Simulation summary

* orthorhombic TbCoGa (space group Pnma): r2SCAN elastic constant (C11) 120 GPa, elastic constant (C12) 47.0 GPa, elastic constant (C13) 57.3 GPa, elastic constant (C22) 118 GPa, elastic constant (C23) 82.9 GPa, elastic constant (C33) 137 GPa